Computed values

Crystal	Space group	Case	Theory	Remark	Result
trigonal Ca2MgIn6	P-3m1	-	HSE12s	-	calculated band gap Eg 0.00 eV
SrMgNiGa	R3m	La substituting for Sr, 1 in 8	GAM	-	electronic DOS in a window of about ±0.4 eV centered on the Fermi energy 0.722 states/eV per atom
tetragonal Hf3Te2	I4/mmm	Pb-on-Hf substitution (13-fold site), 1 of 15 replaced	rVV10	-	ΔE_sub 1.67 eV
RhPtNi2	P4mm	-	PET-OMat-S (machine-learned potential)	-	compression modulus 211 GPa
monoclinic ZnSnAsSb	Cc	Pb-on-Sn substitution, 1 of 8 replaced	HSE06	-	calculated widest DOS gap near the Fermi level EF 0.299 eV; calculated energy gap between occupied and unoccupied states 0.299 eV
cubic Sc2Ir2O7	Fd-3m	neutral O monovacancy (next to 4 Sc), 44-atom simulation cell, with respect to the elemental phases	MACE-MPA-0 (machine-learned potential)	-	defect formation energy 4.28 eV
tetragonal SrCuGa2Al	I-4m2	Cd-on-Ga substitution, 1 of 10 replaced	r2SCAN	-	ΔE_sub 0.65 eV
monoclinic NbSeI3	C2/c	-	HSE06+D3	-	calculated widest DOS gap near the Fermi level EF 1.585 eV; calculated energy gap between occupied and unoccupied states 1.585 eV
kesterite CuAgZnSnS4	-	-	vdW-DF-cx	-	Debye characteristic temperature from elastic data 241.2 K
monoclinic ordered Hg0.4Zn0.6S	Cm	Au-on-Zn substitution (site 3 of 3), 1 of 9 replaced	PET-MAD-S 1.6 (machine-learned potential)	-	ΔE_sub 2.75 eV
tetragonal Ca3Pt4Ga4	I-42m	neutral Ca monovacancy (site 2 of 2), 33-atom simulation cell, with respect to the elemental phases	LDA	doubtful: it includes the strain energy of another functional's geometry	defect formation energy 2.79 eV
tetragonal Pd4Au5(1 0 0) slab	I4/mmm	8.5 Å thick film	PBEsol	-	work function 5.06 eV
hexagonal CsSnSb	P6_3mc	Te-on-Sb substitution, 1 of 8 replaced	r2SCAN	-	ΔE_sub -0.02 eV
rhombohedral MgHf2Pt4Zn(10-10) slab	R-3m	6.5 Å thick film	HSE06	doubtful: it includes the strain energy of another functional's geometry	surface formation energy 1.62 J/m2
orthorhombic Ca2CdO3(0 0 1) slab	Immm	20.0 Å thick film	r²SCAN+D3(BJ)	-	surface formation energy 1.87 J/m2
tetragonal SnHg3S4(1 0 0) slab	I-42m	15.0 Å thick film	PBEsol	-	surface formation energy 0.32 J/m2
Co4Cu3PtNi6	P1	-	PBEsol	-	volumetric mass density 10.53 g/cm^3; mean nearest-neighbour (NN) spacing 2.438 Å; lattice constant a 4.316 Å; b-axis lattice constant 6.582 Å; length of lattice vector c 6.596 Å; average distance between Pt and its 12 nearest neighbours 2.524 Å
La3Ti2N6	-	thin (101)-oriented layer, thickness ≈ 8 Å, indices referred to the ordered cell, Zr substituted for the outermost Ti	HISS	-	calculated band gap Eg 0.00 eV
tetragonal Mn2FeCo	I-4m2	-	BEEF-vdW	doubtful	electronic DOS in a window of about ±0.4 eV centered on the Fermi energy 1.453 states/eV per atom; spin polarisation of the electronic states near the Fermi level 4.46 %; maximum site-projected spin moment 1.502 μB
triclinic Mg2Au9	P-1	neutral Au monovacancy (site 2 of 5), 33 atoms per supercell	HSE12s	-	electronic DOS in a window of about ±0.4 eV centered on the Fermi energy 0.233 states/eV per atom
tetragonal Ru4CoAl5(1 1 0) slab	P4/mmm	6.3 Å thick film	r²SCAN+rVV10	-	calculated band gap Eg 0.00 eV
hexagonal Ca2Pd6Sb3(10-10) slab	P-62m	13.2 Å thick film	v2-sregTM	-	electronic DOS in a window of about ±0.2 eV centered on the Fermi energy 0.430 states/eV per atom
trigonal MgCd2S2Te(11-20) slab	P3m1	8.5 Å thick film	PBEsol	-	electron affinity χ 3.96 eV
PdTaF6	-	Cl-on-F substitution (site 1 of 2) in a sheet, 1 of 24 replaced	r²SCAN+rVV10	-	work function 6.08 eV